DFT results

the (010) Cd<sub>3</sub>ZnTe<sub>4</sub> surface in Cm, #8 (11.3 Å thick film) was studied in revPBE+D3(BJ), where its EA equals 3.49 eV.

S-site P (P<sub>S</sub>) (site 5 of 5) in Mo<sub>4</sub>S<sub>5</sub>Se<sub>3</sub> in P3m1, #156 (substituted fraction x = 1/15) was studied in PBE+D3(BJ), where its computed E<sub>LUMO</sub> − E<sub>HOMO</sub> equals 0.000 eV.

the (110) Sb<sub>4</sub>Se<sub>3</sub>Te<sub>3</sub> surface in P-1, #2 (14.0 Å thick film) was studied in hybrid DFT (HSE06), where its EA equals 4.36 eV.

Ga2NP in R3m was studied in PET-OMat-S (machine-learned potential), where its V/N equals 16.1 Å³/atom.

Within DFT-LDA, the (110) YScN<sub>2</sub> surface in P4/mmm, #123 (4.7 Å thick film) is found to have a computed band-gap energy of 0.24 eV.

Within PET-OMat-S+D3(BJ) (machine-learned potential), the (100) surface of InAl2P3 in I-4m2 (7.9 Å film) is found to have a surface energy σ of 1.02 J/m2.

Nb substituting for Zr in ZrO2 in P42/nmc (1 in 8) was studied in DFT (PBEsol), where its total magnetization of the cell equals 1 Bohr magnetons and its largest local spin magnetic moment μ<sub>spin</sub> equals 0.435 Bohr magnetons.

Within DFT (PBEsol), Sn substituting for Sb in a sheet of GeBiSbTe4 (1 in 4) (remark: doubtful) is found to have a work function Φ of 5.07 eV.

Within hybrid DFT (HSE06), a neutral Al monovacancy (V<sub>Al</sub>) (site 4 of 4) in InAl<sub>4</sub>Sb<sub>5</sub> in P1, #1 (supercell of 30 atoms) (remark: doubtful) is found to have a total magnetization of the cell of 0.500 Bohr magnetons and a largest local spin magnetic moment μ<sub>spin</sub> of 0.058 Bohr magnetons.

Within PET-OMat-S+D3(BJ) (machine-learned potential), a neutral Co vacancy in ZrCoBi in F-43m (48-atom cell, from the pure elements) is found to have a defect formation enthalpy ΔH<sub>f</sub> of 1.49 eV.

the (100) NbSiAs surface in P4/nmm, #129 (7.0 Å thick film) was studied in DFT (PBEsol), where its N(E) within ~0.2 eV of E<sub>F</sub> equals 0.600 states/eV per atom.

Within EAM (force field), Co2FeAl in P4/mmm is found to have a V/N of 12.2 Å³/atom.

the (100) K<sub>3</sub>Na<sub>2</sub>Cl<sub>5</sub> surface in Immm, #71 (8.3 Å thick film) was studied in DFT-LDA, where its EA equals 1.43 eV.

A neutral O monovacancy (V<sub>O</sub>) (next to 3 In) in In<sub>2</sub>GaAlO<sub>6</sub> in P1, #1 (pure-element reservoirs, 30-atom supercell) was studied in DFT (PBEsol), where its defect formation enthalpy ΔH<sub>f</sub> equals 2.62 eV.

A neutral S vacancy (site 1 of 5) in Mg2Zn3S5 in Cm (30-atom cell) was studied in DFT (PBE), where its computed largest eigenvalue gap in the neighborhood of the Fermi level equals 1.859 eV and its computed E<sub>LUMO</sub> − E<sub>HOMO</sub> equals 1.859 eV.

A sheet of LaYGeI2 in R3m (1 layer) was studied in DFT-LDA (remark: doubtful), where its EA equals 4.90 eV.